Computed values

hexagonal RhB (DFT-r2SCAN optimised crystal structure) was studied in hybrid DFT (HSE06), where its ⟨v_F⟩ equals 9.86 ×10⁵ m/s.